Computed values

r2SCAN, with a whole hole predicts that Al$_8$Pd$_2$NiCoFe$_4$ (space group #139) (element: Al, hole: whole) (remark: may be 1 to 2 eV off in a magnet with no gap) has a first inflection of the Al K edge with a whole hole of 1559.4 eV, a first peak of the Al K edge with a whole hole of 1565.0 eV and a tallest peak of the Al K edge with a whole hole of 1565.0 eV.